Simulation summary

substitutional C on an Al site near the amorphous Al2O3/amorphous InGaZnO4 interface, 0.1 Å into the amorphous Al2O3 from interface 2, at a site bonded to 4 O, Fermi level at the VBM of amorphous InGaZnO4, against graphite and fcc Al
functional: DFT (r2SCAN)
remark: one site in one model; includes a wider rearrangement of the stack; not converged with the cell's size; not checked against measurements
ΔH_f (q = +1): 4.00 eV

interstitial Cl in amorphous InGaZnO4 of low density (4.75 g/cm³), at a site where it rests at charge -1 as a chloride ion, with Cl bonded to Zn at 2.25 Å, Fermi level at the conduction band minimum, against ½Cl2
functional: HSE06 (relaxed in HSE06)
remark: a learned potential made the glass; not checked against measurements; one site in one model
charged-state formation energy (q = -1): -1.88 eV

V_N near the SiO2/GaN(1-100) interface, 1.7 Å into the GaN from interface 1, at a site bonded to 4 Ga, Fermi level at the VBM of GaN, against N2 molecules
functional: hybrid DFT (HSE06)
remark: one site in one model; the defect moves or rebonds away from this site; its rebonding leaves an atom further out short of a bond; not checked against measurements
ΔH_f (q = +2): -0.59 eV

Ni(Me-amd) adsorbed on Si-terminated NiSi2(111) precovered with 5.2 Cl per nm², 1.15 nm² cell, Me-amd: N,N'-dimethylacetamidinate
functional: RPBE//rev-vdW-DF2
remark: the same calculation in rev-vdW-DF2 missed its lab check on clean surfaces
formation energy relative to Ni(s), CH4(g), NH3(g) and H2(g): 4.32 eV
adsorption energy penalty vs. the clean surface (positive = weaker binding): 0.31 eV

IrH(PF3)3 on P-precovered Ir(111) (5.0 P/nm²), A = 1.61 nm²
functional: optB88-vdW//rev-vdW-DF2
remark: the same calculation in rev-vdW-DF2 missed its lab check on clean surfaces
formation energy relative to Ir(s), HF(g), PH3(g) and H2(g): -7.21 eV
adsorption energy penalty vs. the clean surface (positive = weaker binding): 1.50 eV

O_i near the a-Al2O3/a-InGa3Zn2O8 interface, on the a-InGa3Zn2O8 side, 6.9 Å from interface 2, bonds: 2 O at charge +2, 1 Ga and 2 In at charge -2, Fermi level at the valence band maximum of a-InGa3Zn2O8, chemical potential from O2 molecules
functional: DFT (r2SCAN)
remark: one site in one model; includes a wider rearrangement of the stack; the defect moves or rebonds away from this site; its depth differs with its charge; not checked against measurements
ΔH_f (q = -2): 2.43 eV

V_O in a-In-Mg-O (In:Mg = 5:1), site-averaged, Fermi level at the conduction band minimum (n-type limit), ½O2 reference
functional: DD-PBE0
remark: a learned potential made the glass; not checked against measurements; some of its traps are shallow in r2SCAN, and may ionise in a larger cell
charged-state formation energy (q = 0): 3.33 eV

interstitial In near the interface of amorphous HfO2 on amorphous InGaZn4O7, 1.6 Å into the amorphous InGaZn4O7 from interface 1, bonded to 5 O at charge +3, Fermi level at the VBM of amorphous InGaZn4O7, against tetragonal In
functional: DFT (r2SCAN)
remark: one site in one model; includes a wider rearrangement of the stack; not converged with the cell's size; not checked against measurements
ΔH_f (q = +3): -4.59 eV

C2H5 adsorbed on Mo(110) precovered with 2.9 (CH3)3CN per nm², 1.75 nm² cell
functional: optB88-vdW//rev-vdW-DF2
remark: the same calculation in rev-vdW-DF2 missed its lab check on clean surfaces
formation energy with CH4(g) and H2(g) as reference states: 0.76 eV

H_i near the a-La2O3/a-SiO2 interface, 2.8 Å from interface 1 inside amorphous La2O3, coordinated by 1 La + 1 O in the +1 charge state and by 4 La in the -1 state, Fermi level at the a-La2O3 valence-band maximum, isolated H2 molecule as reference
functional: hybrid DFT (HSE06)
remark: one site in one model; not converged with the cell's size; its depth differs with its charge; not checked against measurements
ΔH_f (q = -1): 3.31 eV

interstitial oxygen in amorphous indium zinc oxide (In:Zn = 2:1), site-averaged, Fermi level at the conduction band minimum (n-type limit), ½O2 reference
functional: DD-PBE0
remark: a learned potential made the glass; not checked against measurements, and a related check on crystals missed
charged-state formation energy (q = -2): -1.03 eV

fluorine interstitial defect in amorphous In-Ga-Zn oxide of metal composition In:Ga:Zn = 2:2:1, site where it relaxes to a fluoride ion in the -1 charge state, d(F–In) = 2.19, 2.23, 2.46 Å, E_F = E_C, μ_F = ½E(F2)
functional: HSE06 (relaxed in HSE06)
remark: a learned potential made the glass; not checked against measurements; one site in one model
charged-state formation energy (q = -1): -3.19 eV

CH2C(C)O on Al/Cu-terminated η2-CuAl(001) (axis setting b < c < a)
functional: optB88-vdW//rev-vdW-DF2
remark: the same calculation in rev-vdW-DF2 missed its lab check
formation energy (gas-phase references: CH4, H2O, H2): 2.71 eV

RuCl2 adsorbed on Ru/Si-terminated CsCl-type RuSi(110) precovered with 14.4 Si per nm², 0.97 nm² cell
functional: r²SCAN+rVV10//rev-vdW-DF2
remark: the same calculation in rev-vdW-DF2 missed its lab check on clean surfaces; the surface itself rearranges; an adsorbed state may be short-lived
formation energy E_f with respect to solid ruthenium and gaseous HCl and H2: -2.06 eV
adsorption energy penalty vs. the clean surface (positive = weaker binding): -0.77 eV

interstitial Si near the interface of SiO2 on Si(001) (model 3), 5.4 Å into the Si from interface 1, bonded to 4 Si at charge +2, bonded to 4 Si at charge -1, Fermi level at the VBM of Si, against Si
functional: HISS
remark: one site in one model; its depth differs with its charge; not checked against measurements
ΔH_f (q = +2): 3.07 eV
ΔH_f (q = +1): 3.81 eV

N vacancy near the interface of a SiO2 layer on the polar faces of Al0.25Ga0.75N, 3.2 Å into the Al0.25Ga0.75N from interface 2, the N face, (000-1), of Al0.25Ga0.75N against SiO2, at a site bonded to 2 Al + 2 Ga, Fermi level at the VBM of Al0.25Ga0.75N, against N2 molecules
functional: DFT (r2SCAN)
remark: one site in one model; not checked against measurements
ΔH_f (q = -1): 7.70 eV

CH2 adsorbed on Si-terminated IrSi(011) (axes b < a < c) precovered with 7.6 Si per nm², A = 1.57 nm²
functional: optB88-vdW//rev-vdW-DF2
remark: the same calculation in rev-vdW-DF2 missed its lab check on clean surfaces
formation energy with CH4(g) and H2(g) as reference states: -0.24 eV
adsorption energy penalty vs. the clean surface (positive = weaker binding): -1.05 eV

C-site vacancy in the interface region of Al2O3 on a 4H-SiC(0001) substrate, 4.0 Å into the 4H-SiC from interface 1, the Si face, (0001), of 4H-SiC against Al2O3, at a site bonded to 4 Si, Fermi level at the VBM of 4H-SiC, against graphite
functional: DFT (r2SCAN)
remark: one site in one model; not checked against measurements
ΔH_f (q = +2): 2.39 eV
ΔH_f (q = +1): 3.48 eV
ΔH_f (q = 0): 4.78 eV
ΔH_f (q = -1): 7.10 eV
ΔH_f (q = -2): 9.48 eV

O vacancy near the interface of amorphous Al2O3 on monolayer MoS2, interface 2, 2.6 Å into a-Al2O3, site CN = 3 (Al), ε_F at VBM of ML-MoS2, μ set by the O2 molecule
functional: HSE06+D3(BJ)
remark: one site in one model; a nearby site is lower; a lower state of another sort isn't counted; not converged with the cell's size; a lower structure may be missing; not checked against measurements
ΔH_f (q = +2): 2.37 eV

O_i near the a-Al2O3/a-In3GaZn2O8 interface, interface 2, 5.0 Å into a-Al2O3, charge 0: bonded to 2 Al + 1 O, charge -2: bonded to 3 Al, E_F at VBM of a-In3GaZn2O8, against gas-phase O2 molecules
functional: DFT (r2SCAN)
remark: one site in one model; its depth differs with its charge; not checked against measurements
ΔH_f (q = -1): 1.95 eV
ΔH_f (q = -2): 2.52 eV

interstitial Si near the interface of SiO2 on Si3N4, 6.6 Å into the amorphous Si3N4 from interface 2, bonded to 4 N at charge +4, bonded to 1 H + 2 N + 1 Si at charge -2, Fermi level at the VBM of amorphous Si3N4, against Si
functional: DFT (r2SCAN)
remark: one site in one model; includes a wider rearrangement of the stack; the defect moves or rebonds away from this site; not converged with the cell's size; its depth differs with its charge; not checked against measurements
ΔH_f (q = -2): 5.21 eV

SiCH3/HfSi(210) (Si termination, lattice parameters b < c < a)
functional: rev-vdW-DF2
remark: this method missed its lab check
formation energy (gas-phase references: CH4, SiH4, H2): 0.22 eV

Al(N(CH3)2)2 adsorbed on Al-terminated D023-ZrAl3(110)
functional: RPBE//rev-vdW-DF2
remark: the same calculation in rev-vdW-DF2 missed its lab check
formation energy relative to Al(s), CH4(g), NH3(g) and H2(g): 3.12 eV

As on the Ga site near the interface of Al2O3 on As-terminated In0.5Ga0.5As(001), 5.4 Å into the In0.5Ga0.5As from interface 2, the lower As-terminated (001) face of In0.5Ga0.5As against Al2O3, at a site bonded to 4 As, Fermi level at the VBM of In0.5Ga0.5As, against grey As and α-Ga
functional: DFT (r2SCAN)
remark: one site in one model; not converged with the cell's size; not checked against measurements
ΔH_f (q = -2): 3.32 eV